Calculated properties

Sc2Ni in Fd-3m (r2SCAN structure) was studied in PBEsol, where its G/A (ballistic) across (001) equals 0.104 ×10¹⁵ S/m², its G/A (ballistic) across (110) equals 0.108 ×10¹⁵ S/m² and its G/A (ballistic) across (111) equals 0.109 ×10¹⁵ S/m².

Within LAK, Be17Hf2 in R-3m, rhombohedral (relaxed using the r2SCAN functional) is found to have a G/A (ballistic) across (0001) of 0.397 ×10¹⁵ S/m², a G/A (ballistic) across (10-10) of 0.413 ×10¹⁵ S/m², a G/A (ballistic) across (11-20) of 0.404 ×10¹⁵ S/m² and a G/A (ballistic) across (10-11) of 0.412 ×10¹⁵ S/m².

Within LAK, Be2Nb3 in P4/mbm, tetragonal (remark: not checked against measurements) is found to have a G/A (ballistic) across (001) of 0.897 ×10¹⁵ S/m², a G/A (ballistic) across (100) of 0.743 ×10¹⁵ S/m², a G/A (ballistic) across (110) of 0.682 ×10¹⁵ S/m², a G/A (ballistic) across (101) of 0.879 ×10¹⁵ S/m², a G/A (ballistic) across (111) of 0.856 ×10¹⁵ S/m² and an orientation-averaged ballistic conductance per unit area of 0.795 ×10¹⁵ S/m².

Within HSE06, α′-InAg3 (remark: not checked against measurements) is found to have a G/A (ballistic) across (001) of 0.784 ×10¹⁵ S/m², a G/A (ballistic) across (110) of 0.839 ×10¹⁵ S/m², a G/A (ballistic) across (111) of 0.826 ×10¹⁵ S/m² and an orientation-averaged ballistic conductance per unit area of 0.817 ×10¹⁵ S/m².

Within PBEsol, hexagonal tantalum disilicide (remark: not checked against measurements) is found to have a G/A (ballistic) across (0001) of 0.355 ×10¹⁵ S/m², a G/A (ballistic) across (10-10) of 0.371 ×10¹⁵ S/m², a G/A (ballistic) across (11-20) of 0.383 ×10¹⁵ S/m², a G/A (ballistic) across (10-11) of 0.396 ×10¹⁵ S/m² and an orientation-averaged ballistic conductance per unit area of 0.388 ×10¹⁵ S/m².

HfSb in Cmcm, orthorhombic (r²SCAN geometry, a < b < c setting) was studied in r²SCAN+SOC, where its G/A (ballistic) across (111) equals 0.267 ×10¹⁵ S/m².

Within PBEsol, AlPt5P in P4/mmm, tetragonal (relaxed using the r2SCAN functional) is found to have a G/A (ballistic) across (001) of 0.211 ×10¹⁵ S/m², a G/A (ballistic) across (100) of 0.177 ×10¹⁵ S/m², a G/A (ballistic) across (110) of 0.180 ×10¹⁵ S/m², a G/A (ballistic) across (101) of 0.192 ×10¹⁵ S/m² and a G/A (ballistic) across (111) of 0.185 ×10¹⁵ S/m².

Within HSE06, tetragonal pentamolybdenum trisilicide (remark: not checked against measurements) is found to have a G/A (ballistic) across (001) of 0.390 ×10¹⁵ S/m², a G/A (ballistic) across (100) of 0.462 ×10¹⁵ S/m², a G/A (ballistic) across (110) of 0.429 ×10¹⁵ S/m², a G/A (ballistic) across (101) of 0.412 ×10¹⁵ S/m², a G/A (ballistic) across (111) of 0.419 ×10¹⁵ S/m² and an orientation-averaged ballistic conductance per unit area of 0.435 ×10¹⁵ S/m².

Pt9Cu3B5 in P-62m (r2SCAN structure) was studied in r2SCAN, where its G/A (ballistic) across (0001) equals 0.496 ×10¹⁵ S/m², its G/A (ballistic) across (10-10) equals 0.168 ×10¹⁵ S/m², its G/A (ballistic) across (11-20) equals 0.164 ×10¹⁵ S/m² and its G/A (ballistic) across (10-11) equals 0.466 ×10¹⁵ S/m².

InRhLu in Pnma, orthorhombic (r²SCAN meta-GGA geometry, axes labelled c, a, b from longest to shortest) was studied in LAK, where its G/A (ballistic) across (111) equals 0.501 ×10¹⁵ S/m².

CdRuLa4 in F-43m, cubic (relaxed using the r2SCAN functional) was studied in r2SCAN, where its G/A (ballistic) across (001) equals 0.198 ×10¹⁵ S/m², its G/A (ballistic) across (110) equals 0.197 ×10¹⁵ S/m² and its G/A (ballistic) across (111) equals 0.197 ×10¹⁵ S/m².

AlTiAu2 in Fm-3m, cubic (relaxed using the r2SCAN functional) was studied in r²SCAN+SOC (remark: the lattice has imaginary phonons at 295 K in one or more functionals), where its G/A (ballistic) across (001) equals 0.528 ×10¹⁵ S/m², its G/A (ballistic) across (110) equals 0.545 ×10¹⁵ S/m² and its G/A (ballistic) across (111) equals 0.582 ×10¹⁵ S/m².

Within r2SCAN, GaRhY in Pnma, orthorhombic (r²SCAN meta-GGA geometry, axes labelled c, a, b from longest to shortest) is found to have a G/A (ballistic) across (001) of 0.236 ×10¹⁵ S/m², a G/A (ballistic) across (100) of 0.451 ×10¹⁵ S/m², a G/A (ballistic) across (010) of 0.622 ×10¹⁵ S/m², a G/A (ballistic) across (110) of 0.617 ×10¹⁵ S/m², a G/A (ballistic) across (101) of 0.375 ×10¹⁵ S/m² and a G/A (ballistic) across (011) of 0.559 ×10¹⁵ S/m².

Within LAK, Ta3S2 in Aem2, orthorhombic (crystal structure from r2SCAN, cell edges c, a, b in order of increasing length) (remark: its Fermi surface is small, so slight doping could change this greatly) is found to have a G/A (ballistic) across (111) of 0.0255 ×10¹⁵ S/m².

beta-Pd3Mg was studied in r²SCAN+SOC (remark: not checked against measurements), where its G/A (ballistic) across (001) equals 0.854 ×10¹⁵ S/m², its G/A (ballistic) across (110) equals 0.899 ×10¹⁵ S/m², its G/A (ballistic) across (111) equals 0.907 ×10¹⁵ S/m² and its orientation-averaged ballistic conductance per unit area equals 0.888 ×10¹⁵ S/m².

LaTiGe3 in P63/mmc (r2SCAN structure) was studied in r²SCAN+SOC, where its G/A (ballistic) across (0001) equals 0.238 ×10¹⁵ S/m², its G/A (ballistic) across (10-10) equals 0.220 ×10¹⁵ S/m², its G/A (ballistic) across (11-20) equals 0.223 ×10¹⁵ S/m² and its G/A (ballistic) across (10-11) equals 0.220 ×10¹⁵ S/m².

Within HSE06, LuPdGa in Pnma (r2SCAN structure, axes b < a < c) is found to have a G/A (ballistic) across (111) of 0.557 ×10¹⁵ S/m².

Within RPBE, RhNb in Pmma, orthorhombic (remark: not checked against measurements; the lattice has imaginary phonons at 295 K in one or more functionals) is found to have a G/A (ballistic) across (111) of 1.01 ×10¹⁵ S/m² and an orientation-averaged ballistic conductance per unit area of 0.912 ×10¹⁵ S/m².

Within PBEsol, YPd2Ge in Pnma (r2SCAN structure, axes c < b < a) is found to have a G/A (ballistic) across (001) of 0.185 ×10¹⁵ S/m², a G/A (ballistic) across (100) of 0.230 ×10¹⁵ S/m², a G/A (ballistic) across (010) of 0.304 ×10¹⁵ S/m², a G/A (ballistic) across (110) of 0.259 ×10¹⁵ S/m², a G/A (ballistic) across (101) of 0.207 ×10¹⁵ S/m² and a G/A (ballistic) across (011) of 0.232 ×10¹⁵ S/m².

Within HSE06, CrB-type niobium monoboride (crystal structure from r2SCAN, cell edges c, a, b in order of increasing length) is found to have a G/A (ballistic) across (111) of 0.497 ×10¹⁵ S/m².

Within PBEsol, Pd3NaH2 in Cmmm, orthorhombic (crystal structure from r2SCAN, cell edges c, a, b in order of increasing length) is found to have a G/A (ballistic) across (001) of 0.652 ×10¹⁵ S/m², a G/A (ballistic) across (100) of 0.390 ×10¹⁵ S/m², a G/A (ballistic) across (010) of 0.493 ×10¹⁵ S/m², a G/A (ballistic) across (110) of 0.399 ×10¹⁵ S/m², a G/A (ballistic) across (101) of 0.612 ×10¹⁵ S/m² and a G/A (ballistic) across (011) of 0.630 ×10¹⁵ S/m².

Ni2ZrSi2 in I4/mmm, tetragonal was studied in HSE06 (remark: not checked against measurements), where its G/A (ballistic) across (001) equals 0.909 ×10¹⁵ S/m², its G/A (ballistic) across (100) equals 0.692 ×10¹⁵ S/m², its G/A (ballistic) across (110) equals 0.666 ×10¹⁵ S/m², its G/A (ballistic) across (101) equals 0.735 ×10¹⁵ S/m², its G/A (ballistic) across (111) equals 0.677 ×10¹⁵ S/m² and its orientation-averaged ballistic conductance per unit area equals 0.767 ×10¹⁵ S/m².

Within LAK, HfSb2 in Pnnm (r2SCAN structure, axes c < a < b) is found to have a G/A (ballistic) across (001) of 0.0915 ×10¹⁵ S/m², a G/A (ballistic) across (100) of 0.0696 ×10¹⁵ S/m², a G/A (ballistic) across (010) of 0.107 ×10¹⁵ S/m², a G/A (ballistic) across (110) of 0.0826 ×10¹⁵ S/m², a G/A (ballistic) across (101) of 0.0903 ×10¹⁵ S/m² and a G/A (ballistic) across (011) of 0.0942 ×10¹⁵ S/m².

In4Rb in I4/mmm, tetragonal (relaxed using the r2SCAN functional) was studied in r2SCAN, where its G/A (ballistic) across (001) equals 0.190 ×10¹⁵ S/m², its G/A (ballistic) across (100) equals 0.404 ×10¹⁵ S/m², its G/A (ballistic) across (110) equals 0.379 ×10¹⁵ S/m², its G/A (ballistic) across (101) equals 0.386 ×10¹⁵ S/m² and its G/A (ballistic) across (111) equals 0.369 ×10¹⁵ S/m².

Rh5Zr3 in Cmcm, orthorhombic (relaxed using the r2SCAN functional, b the shortest axis and a the longest) was studied in r2SCAN, where its G/A (ballistic) across (111) equals 0.299 ×10¹⁵ S/m².

LiPd in P-6m2 (r2SCAN structure) was studied in HSE06, where its G/A (ballistic) across (0001) equals 0.274 ×10¹⁵ S/m², its G/A (ballistic) across (10-10) equals 0.682 ×10¹⁵ S/m², its G/A (ballistic) across (11-20) equals 0.731 ×10¹⁵ S/m² and its G/A (ballistic) across (10-11) equals 0.618 ×10¹⁵ S/m².

Within PBEsol, Pd2CaGe2 in I4/mmm, tetragonal (relaxed using the r2SCAN functional) is found to have a G/A (ballistic) across (001) of 0.630 ×10¹⁵ S/m², a G/A (ballistic) across (100) of 0.675 ×10¹⁵ S/m², a G/A (ballistic) across (110) of 0.663 ×10¹⁵ S/m², a G/A (ballistic) across (101) of 0.681 ×10¹⁵ S/m² and a G/A (ballistic) across (111) of 0.679 ×10¹⁵ S/m².

SnNi3 in Pmmn, orthorhombic (at the r2SCAN equilibrium geometry, lattice constants ordered a < c < b) was studied in r2SCAN, where its G/A (ballistic) across (111) equals 0.751 ×10¹⁵ S/m².

Within HSE06, PdTiGe in Pnma, orthorhombic (r²SCAN meta-GGA geometry, axes labelled c, a, b from longest to shortest) (remark: its Fermi surface is small, so slight doping could change this greatly; this method found a gap on its coarse mesh, which may be false) is found to have a G/A (ballistic) across (111) of 0.0350 ×10¹⁵ S/m².

Re3B in Cmcm, orthorhombic was studied in TASK (remark: not checked against measurements; the lattice has imaginary phonons at 295 K in one or more functionals), where its G/A (ballistic) across (001) equals 0.828 ×10¹⁵ S/m², its G/A (ballistic) across (100) equals 0.915 ×10¹⁵ S/m², its G/A (ballistic) across (010) equals 0.531 ×10¹⁵ S/m², its G/A (ballistic) across (110) equals 0.894 ×10¹⁵ S/m², its G/A (ballistic) across (101) equals 0.929 ×10¹⁵ S/m² and its G/A (ballistic) across (011) equals 0.767 ×10¹⁵ S/m².

CaAuGa in Pnma (r2SCAN structure, axes b < a < c) was studied in HSE06, where its G/A (ballistic) across (001) equals 0.430 ×10¹⁵ S/m², its G/A (ballistic) across (100) equals 0.299 ×10¹⁵ S/m², its G/A (ballistic) across (010) equals 0.426 ×10¹⁵ S/m², its G/A (ballistic) across (110) equals 0.390 ×10¹⁵ S/m², its G/A (ballistic) across (101) equals 0.390 ×10¹⁵ S/m² and its G/A (ballistic) across (011) equals 0.450 ×10¹⁵ S/m².

RhTaP in Pnma, orthorhombic (r²SCAN meta-GGA geometry, axes labelled c, a, b from longest to shortest) was studied in LAK, where its G/A (ballistic) across (111) equals 0.470 ×10¹⁵ S/m².